DFT results

r2SCANh predicts that triclinic K6B2SbAsP2 (P1) (remark: doubtful: it includes the strain energy of another functional's geometry) has an energy of mixing ΔE_mix (reference states: K6B2AsP3 and K6B2Sb3As, both in space group P1) of -0.147 meV per atom.